A sheet of tungsten disulfide (-1% biaxial strain in its plane) was studied in GGA-PBEsol, where its lowest optical phonon at the zone centre (negative if imaginary) equals 299.2 cm⁻¹. Within HSE06 hybrid DFT, K2NiF4-type potassium tetrafluoromanganate(II) is found to have a largest spin moment on one atom of 4.603 μB. When it is measured, the ordered moment is 4.54 μB (K2NiF4 type, single crystal, for Mn, 4.2 K, neutron scattering). Within GGA-PBE, ordered Hf0.5Ti0.5O2 (P21, #4) (+0.5% uniaxial strain along [100]) is found to have a volume of 10.8 Å³ per atom. Ga2InP2As (Imm2, #44) (-0.8% uniaxial strain along [100]) was studied in GFN1-xTB (tight binding), where its volume equals 23.6 Å³ per atom.